Calculated properties

We ran r2SCAN+U+rVV10 on cubic Cs2MnSnCl6 (Fm-3m) and found that its magnitude of the Cl quadrupole coupling constant is 18.9 MHz and its position of the highest-frequency peak in the chlorine NQR spectrum is 9.47 MHz. We ran r²SCAN on Cs3EuSb2O6 (P-3m1) and found that its magnitude of the O quadrupole coupling constant is 5.16 MHz and its position of the highest-frequency peak in the oxygen NQR spectrum is 1.55 MHz.